DFT results

BN (P-6m2) was studied in DFT (LDA), where its Hill-averaged shear modulus G_H equals 98.07 GPa, its E_Hill equals 239.6 GPa, its C11 equals 922.5 GPa, its C12 equals 222.6 GPa and its C13 equals 0.60 GPa. When BN (cubic, F-43m) is measured, the shear modulus is 405 GPa (polycrystal, 298 K). When BN (hexagonal, P63/mmc) is measured, the Young's modulus is 33.8 GPa (ceramic, 298 K, hot-pressed, perpendicular to pressing direction).